DFT results

Interstitial Ir in monoclinic HfO2 [P21/c] (net spin 2 μB at charge +5 and 1 μB at charge +4) was studied in DFT-HSE06 (remark: an unsure charge correction; the host also self-traps holes; such energies were too low in their lab check), where its vertical photoionization energy (hole release from charge +5) equals 0.95 eV.